Computed values

AlBIn2N4 [Amm2]
functional: r2SCAN
density: 5.846 g/cm³
mean distance to the nearest neighbour: 1.805 Å
lattice constant a: 3.181 Å
lattice constant b: 6.239 Å
lattice constant c: 9.259 Å
mean distance from the N site to its first shell of neighbours: 1.839 Å